{"formula": "Ba2MgSeO6", "sg": "Fm-3m", "case": "neutral H interstitial, 40-atom cell", "xc": "r2SCAN meta-GGA", "calculated widest gap near the Fermi level [eV]": 1.650, "calculated gap between filled and empty levels [eV]": 0.107}
{"formula": "Fr₂GeAs₂", "sg": "C2/c", "case": "neutral vacancy on the arsenic sublattice, relative to the pure elements, supercell of 30 atoms", "xc": "DFT (PBEsol)", "formation energy [eV]": 1.41}